Calculated properties

LuSeO3F (P21/m), Br substituting for O (3-fold site), 1 in 12 by r2SCAN+D3(BJ)-ATM (remark: doubtful: differences from other cells or methods may come from unequal k-meshes, smearings or other settings) => largest spin moment on one atom 0.205 μB
Li2NiO3 (C2/m), (010)-oriented surface, 4.2-Å-thick slab by PBEsol+SOC => largest spin moment on one atom 0.928 μB, largest orbital moment on one atom, in size 0.042 μB
Sc2CrF8 (C2/m) by DFT (r2SCAN) => largest spin moment on one atom 3.270 μB
Ga2V2O7 (C2/m) by DFT-PBEsol => largest spin moment on one atom 0.758 μB
CuCo2As2O8 (P-1), (001)-oriented surface, 12.4-Å-thick slab by hybrid DFT (HSE06) => largest spin moment on one atom 2.684 μB
Cs2CrF6, (110) thin film, approx. thickness 13 Å, H instead of the outermost F by HSE12 => largest spin moment on one atom 1.767 μB
IrIn2BiO8 (Cmmm) by vdW-DF (remark: not the ground state; doubtful: the moment doesn't fit the electron count, so bands are partly filled on this k-mesh) => largest spin moment on one atom 0.851 μB
La3Mn2N5 (Immm), (010)-oriented surface, 7.5-Å-thick slab by HSE12s (remark: not the ground state) => largest spin moment on one atom 3.246 μB
HoAu2 (I4/mmm), (001)-oriented surface, 4.5-Å-thick slab by PBEsol+SOC => largest spin moment on one atom 3.371 μB, largest orbital moment on one atom, in size 3.817 μB
rubidium hexafluororuthenate(V), (11-20) thin film, approx. thickness 8 Å, Br instead of the outermost F by DFT (r2SCAN) => largest spin moment on one atom 1.719 μB
RbKAuSb (P21/m), neutral K vacancy, 32-atom cell by r2SCAN+D4 (remark: doubtful: the result may have an error that comes from the set-up or the analysis) => largest spin moment on one atom 0.091 μB
VSiSb (P4/nmm), (100) surface, 3.5 Å film by HSE12s => largest spin moment on one atom 2.201 μB
CrClBr2 (C2/m) by r2SCAN+rVV10 => largest spin moment on one atom 3.014 μB
TiGaF6 (R-3) by hybrid DFT (HSE06) => largest spin moment on one atom 0.910 μB
NaNdSe2 (R-3m) by PBEsol+SOC => largest spin moment on one atom 2.866 μB, largest orbital moment on one atom, in size 1.864 μB
HoOH (F-43m) by WC => largest spin moment on one atom 3.846 μB